Simulation summary

* CuGeAsTe (Pca21, orthorhombic): r2SCAN+rVV10 density 5.87 g/cm³, energy above competing phases 26 meV/atom, cohesive energy 3.50 eV/atom
* zinc-blende MgSe (F-43m, cubic): G₀W₀@r2SCAN complexity factor of the holes by G0W0 2.0, hole mass by G0W0, in the lightest direction 1.28 mₑ, hole mass by G0W0, in the heaviest direction 1.28 mₑ, assured complexity factor of the holes by G0W0 2.0, assured density-of-states mass of the holes by G0W0 2.02 mₑ